Simulation summary

| Compound | Symmetry | System | Method | Remark | Result |
|---|---|---|---|---|---|
| reaction Ir(MeCp)* → Ir(cyclo[C(CH2)CHCHCHCH])* + H* on Ir(211) | - | - | harmonic transition-state theory on rev-vdW-DF2 | this method missed its lab check on barriers; an adsorbate's ring lies on the surface, and has nearly left its metal | log10 of the reverse rate constant in s⁻¹ at 300 °C, per site at unit coverages -0.1 |
| a single Cl adatom on Pt(100) | - | - | transition-state theory on r2SCAN+rVV10 | this method missed its lab check on barriers | site-to-site jump frequency per path along the easiest direction at 25 °C 2.5e+08 s⁻¹; site-to-site jump frequency per path along the easiest direction at 100 °C 1.9e+09 s⁻¹; site-to-site jump frequency per path along the easiest direction at 250 °C 1.8e+10 s⁻¹; site-to-site jump frequency per path along the easiest direction at 400 °C 6.5e+10 s⁻¹ |
| AlGa₃P₄ | P4̄3m | H-for-P substitution (H_P), alloy with ordered site occupancies | DD-RSH-CAM | - | minimum H–Ga interatomic distance in charge state -2 1.60 Å; magnitude of the H displacement from its lattice site for defect charge -2 1.04 Å |
| oxygen vacancy near the SiO₂/Si(001) interface | - | 0.1 Å into the Si from interface 1, total charge 0, reaction: Si-Si + HCl → Si-Cl + H-Si | HSE06 hybrid DFT | one path at one site in one model; not checked against measurements | Ea (forward) 1.23 eV; reverse energy barrier 0.90 eV; energy change of the reaction (products minus reactants) 0.34 eV |
| clean GaAs(110) | - | reaction NH3(g) → NH2* + H* (dissociative adsorption; NH2 goes to the Ga atom and H to the As atom) at two bonded surface atoms (bare Ga and bare As), 1.35 nm² cell | r2SCAN+rVV10 | this method missed its lab check on barriers | activation barrier from the adsorbed state 2.13 eV; transition state energy with respect to the isolated reactants 0.79 eV; barrier for the reverse reaction 1.00 eV |
| In-Zn-O in the amorphous phase (In:Zn at. ratio 2:1) | - | Zn atom (bonded to 4 O; 2.37 Å from the defect) at interstitial H (charge -1; as H on metal; nearest metals Zn at 1.6 Å, Zn at 2.4 Å, In at 2.7 Å, In at 3.3 Å and In at 3.4 Å) | r2SCAN meta-GGA | such values missed their lab check; a learned potential made the glass; usually not the lowest form at this charge; the sign means little, as η is near 1 | ⁶⁷Zn NQCC (C_Q) 38.0 MHz; electric field gradient asymmetry parameter 0.93 |
| Si₀.₅Ge₀.₅(100) with Si–OH and Ge–H on every dimer, alternating between the two sides of the row | - | etch step (*GeH)(*Si)2Si(OH) + HF(g) + HF(g) → (*GeH)(*Si)SiF(OH) + *SiH + HF(g) (HF breaking the Si-Si back bond, with a second HF as the proton's relay), initial d(Si–O) = 1.66 Å, d(Si–Si) = 2.35 and 2.36 Å, d(Si–Ge) = 2.47 Å at the reacting Si, 2.35 Å bond cleaved, 1.22 nm² supercell | rev-vdW-DF2//r2SCAN+rVV10 | not checked against measurements; one random arrangement of the alloy | energy of co-adsorption of both molecules prior to reaction (exothermic negative) -1.36 eV; reaction energy from separated reactants to separated products -0.50 eV; reaction energy E_rxn (separated reactants to separated products, best of the sites sampled) -0.93 eV; reaction energy from separated reactants to adsorbed products -0.99 eV |
| nickel | Fm3̄m | bound vacancy–bromine pair, FM, Br coordinated by 12 Ni | RPBE | rough, from a coarse k-mesh | trace of the relaxation volume tensor 8.3 Å^3 |
| sublimation 1/2 In2(C4H11OSi)2(CH2SiMe3)4(s) → InC12H33OSi3(g) (C4H11OSi has SMILES C[Si](C)(C)C[O-], CH2SiMe3 has SMILES C[Si](C)(C)[CH2-]) | - | molecular crystal, space group P1̄, Z = 2 in the primitive cell, hypothetical structure based on the Ga analogue | rev-vdW-DF2 | this method missed its lab check on differences between like compounds; this functional's sublimation energies depend on the pseudopotentials | static sublimation energy without vibrational contributions 185.5 kJ/mol; ΔH_sub(298 K) 180.6 kJ/mol |
| reaction 23/2 NiAl(s) + Ni(iPr-amd)2(g) → 5/2 Ni5Al3(s) + 4 AlN(s) + 15/2 C(s) + 17/2 CH4(g) | - | iPr-amd: N,N'-diisopropylacetamidinate | r2SCAN+rVV10//rev-vdW-DF2 | this method missed its lab check, putting depositions too far uphill | ΔE_rxn (electronic) -13.22 eV; ΔrG at 200 °C, pi = 1 bar for every gas -18.09 eV; ΔrG at 300 °C, pi = 1 bar for every gas -18.94 eV; ΔrG at 400 °C, pi = 1 bar for every gas -19.77 eV |
| In-Ga-O in the amorphous phase (In:Ga at. ratio 1:1) | - | O atom (neighbours Ga at 1.86 Å (which has 3 O), In at 2.13 Å (6 O), In at 2.17 Å (6 O); 2.97 Å from the defect) at an O vacancy holding one H (charge 0; as H on metal; the missing O was bonded to 2 In and 1 Ga; nearest metals Ga at 2.0 Å, In at 2.0 Å, In at 2.1 Å, In at 3.7 Å and Ga at 3.7 Å) | HSE06 on r2SCAN geometries | a learned potential made the glass; it may ionize in a larger cell; this form is never the stable one in HSE06 | integrated s spin density within the atom's PAW sphere 0.008 electrons; p spin population ρp inside the atom's PAW sphere 0.036 electrons |
| CaF2 | Fm-3m | Mg migration by the interstitial mechanism, path: the lowest for long-range travel, charge +2 | DFT (PBEsol) | not checked against measurements | migration barrier Em 2.06 eV |
| Ti at the Σ9 (221)[11̄0] symmetric tilt boundary in body-centred cubic W | - | 1.11 solutes per nm² of boundary | r2SCAN meta-GGA | this method missed its lab check | impurity segregation energy at its preferred segregation site, relative to its preferred site in bulk tungsten (negative if bound) -0.17 eV |
| bare Mo(110) | - | band of the Mo-O stretch of O bonded to C and three Mo (the higher in wavenumber of 2 such; one mode per cell) at the reacting site before the step OMe* → O* + CH3* (earlier: OMe is adsorbed alone), 1.1 nm² cell | rev-vdW-DF2 | such values missed their lab check in r2SCAN+rVV10 | band position (harmonic approximation) 380 cm^-1 |
| amino-functionalized (001) facet of monoclinic-phase HfO₂, carrying 3.8 NH₂ bridges and 3.8 OH bridges per nm² | - | surface O atom (bonded to 2 Hf, and to Hf of the adsorbate; accepting an H bond from O; 0.4 Å below the adsorbate-free surface's top heavy atom) beside intact adsorbed HfCl4, 0.95 nm⁻² coverage | r2SCAN on r2SCAN+rVV10 geometries | the surface is metastable, as it has a lower form | atoms-in-molecules (AIM) charge on O in the ground state -1.30 e; Bader atomic charge q(O) in the core-hole final state, hole charge counted -0.80 e |
| Ga-Zn-O in the amorphous phase (Ga:Zn at. ratio 1:1) | - | O atom (bonded to 2 Ga and 2 Zn at 1.91 to 2.13 Å), non-defective cell, melt-quench realization 8 | r2SCAN meta-GGA | such values missed their lab check; a learned potential made the glass | C_Q (e²qQ/h) of ¹⁷O -3.45 MHz; electric field gradient asymmetry parameter 0.62 |
| free-standing θ-Al₂O₃(010) slab (C2/m) with 10 cation layers | - | Miller indices referred to a 11.8 × 2.9 × 5.6 Å cell, 6 H₂O adsorbed per 64 Å² surface cell on each side | one-shot HSE06 on r2SCAN+rVV10 orbitals and geometries | this method missed its lab check; sensitive to the arrangement of H; the k-mesh can miss a band edge | depth of the bulk valence band maximum below the average of the two surface vacuum levels 6.63 eV |
| parallel bilayer of H-WTe2 on GaS in AbbA BcB stacking | - | stacking sequence read from the bottom up, capital letters denote anions, lattice-matched by strain | rev-vdW-DF2 | not checked against measurements | VB edge position relative to E_vac on the upper side -4.946 eV; E_CBM w.r.t. the vacuum above the top surface -3.948 eV |
| H-terminated Ge(100)-(2×1) (one H per dimer atom) | - | F atom (bonded to Ge of the surface; F-surface Ge 1.80 Å) of reacted XeF2 (split into Xe (with no bond to the surface) and 2 × F (on Ge)), 0.78 nm⁻² coverage | HSE06 ΔSCF on r2SCAN+rVV10 geometries | not checked against measurements; other products may be lower | F 1s binding energy shift relative to F bonded to Xe in gas-phase XeF₂ -2.74 eV |
| Nb_6 cluster on the clean RuAl(110) surface | - | lowest-energy structure found, unreacted with the surface | r2SCAN+rVV10 | this method missed its lab check; the program warned about an electronic state; the slab's magnetism may be an artefact | energy per atom to break the cluster up completely into isolated adatoms on the surface 0.03 eV; energy required to detach a single atom from the cluster onto the bare surface as an isolated adatom -0.05 eV; energy per atom relative to the bulk metal 0.40 eV; per-atom atomisation energy of the adsorbed cluster into gas-phase atoms, leaving the clean slab 6.35 eV; energy cost of dividing into two surface-bound clusters with 4 and 2 atoms 0.72 eV; energy cost of dividing into two surface-bound clusters with 3 and 3 atoms 0.78 eV |
| wurtzite gallium nitride | P6₃mc | Mo at an interstitial site (Moᵢ), charge +1, spin 1/2, about C3v symmetry, nucleus: Ga with 4 N at 1.82 to 2.20 Å and 1 Mo at 2.30 Å, 2.3 Å from the atom with the most spin, mean of 3 alike | DD-PBE0 on HSE06 geometries | the isotropic part lacks core polarization | A_iso(⁶⁹Ga) -64.3 MHz; axial hyperfine coupling constant b of ⁶⁹Ga (with A∥ = a + 2b) 2.00 MHz |
| tantalum nitride | P6̄m2 | Ge at an interstitial site (Geᵢ) | PBEsol on r2SCAN geometries | not checked against measurements; it pushes an atom of N off its site | E_sol(Ge) vs. bulk Ge 9.92 eV |
| Σ99 (771)[1-10] symmetric tilt grain boundary in rock-salt MgO | - | - | r2SCAN meta-GGA | not checked against measurements; a lower structure may exist; the work of separation may be too high; may not be converged; may depend on the cell's size | work of separation, W_sep 2.26 J/m² |
| hexagonal boron nitride | - | N vacancy (V_N), net magnetization 1 μB (q = 0), 0 μB (q = -1) | HSE06 + one-dimensional multiphonon theory | such values missed their lab check badly, and real capture can be far faster | direct MPE electron capture cross section at 300 K (initial charge 0) 9.5e-17 cm²; direct MPE electron capture cross section at 150 K (initial charge 0) 1e-16 cm²; direct MPE electron capture cross section at 450 K (initial charge 0) 1e-16 cm²; direct multiphonon electron capture coefficient at 300 K for the defect in charge state 0 1e-09 cm³/s; activation energy of the electron capture cross-section near 300 K, charge state 0 0.00 eV |